Computed values

SevenNet-l3i5 (machine-learned potential) predicts that AgIrRu2 [C2/m] has a ΔE_f of 0.37 eV/atom.
PET-OMAD-S (machine-learned potential) predicts that Cd6S5Se [P-3m1] has a ΔE_f of -0.53 eV/atom.
PBE+U predicts that O6Rh3V [Cmmm] has a ΔE_f of -1.45 eV/atom.
revPBE predicts that O10Ta3V [Pm] has a ΔE_f of -2.64 eV/atom.
DFT-LDA gives CsNSe [Amm2] a ΔE_f of 0.14 eV/atom.
MACE-MPA-0 (machine-learned potential) gives FeNi3Pd2 [P4mm] a ΔE_f of 0.01 eV/atom.
PBE+U gives MnO3Sb [C2/m] a ΔE_f of -1.76 eV/atom.
SCAN predicts that CInScTa [P3m1] (ordered P3m1 structure with 17% unlike-atom pairs) (remark: doubtful: it includes the strain energy of another functional's geometry) has a ΔE_f of -0.61 eV/atom.
GGA-PBEsol gives Hf4CN3 [R-3m] a ΔE_f of -1.75 eV/atom.
SevenNet-0 (machine-learned potential) predicts that ordered InP0.6As0.4 [I-4m2] has a ΔE_f of -0.22 eV/atom.
SevenNet-l3i5 (machine-learned potential) gives Cd3SeTe2 [P63mc] a ΔE_f of -0.51 eV/atom.
GGA-PBE predicts that BiCl4Cu [R-3m] has a ΔE_f of -0.60 eV/atom.
SevenNet-l3i5 (machine-learned potential) gives O6Sr2TiZr [P4/mmm] a ΔE_f of -3.15 eV/atom.
GGA-PBE predicts that BN3Sc2 [Immm] has a ΔE_f of -0.67 eV/atom.
GGA-PBE predicts that HgMgSeTe [R3m] has a ΔE_f of -0.63 eV/atom.
When CW (hexagonal, P-6m2) is measured, the formation enthalpy is -38.1 kJ/mol, or -0.197 eV/atom (298 K, error above 10%). revPBE gives CW [P63mc] (remark: doubtful: it includes the strain energy of another functional's geometry) a ΔE_f of 0.48 eV/atom.